DFT-PBE predicts that PbCaFe₂O₆ [P4/mmm] has a formation energy of -1.5 eV/atom.
WC predicts that BAl₃N₄ [P3m1] (remark: doubtful: it includes the strain energy of another functional's geometry) has a formation energy of -1.2 eV/atom.
SevenNet-l3i5 (machine-learned potential) predicts that Heusler MnFe₂Al (remark: not the ground state) has a formation energy of -0.2 eV/atom.
rVV10 gives YSnPBr [R3m] a formation energy of -1.0 eV/atom.
DFT-PBEsol gives Cd₂SeTe [P4̄m2] a formation energy of -0.5 eV/atom.
optB88-vdW predicts that Mg3Pb5S7Se [R3m] (remark: doubtful: it includes the strain energy of another functional's geometry) has a formation energy of -1.1 eV/atom.
DFT-PBEsol predicts that corundum-type Ti₂O₃ [R3̄c] has a formation energy of -3.0 eV/atom. In the lab, it shows a formation enthalpy of -1537 kJ/mol (corundum).
DFT-PBE predicts that TaNb₂N₃ [P3̄m1] has a formation energy of -1.0 eV/atom.
DFT-PBEsol predicts that ZrPdSi₄ [Amm2] has a formation energy of -0.3 eV/atom.
optB88-vdW predicts that Sn₃Ge₄Si₃ [Cm] (remark: doubtful: it includes the strain energy of another functional's geometry) has a formation energy of 0.1 eV/atom.
WC gives Sb3AsSe3 [R3m] (remark: doubtful: it includes the strain energy of another functional's geometry) a formation energy of 0.0 eV/atom.
PW91 predicts that NbTaCSi [P4/mmm] (remark: doubtful: it includes the strain energy of another functional's geometry) has a formation energy of 0.0 eV/atom.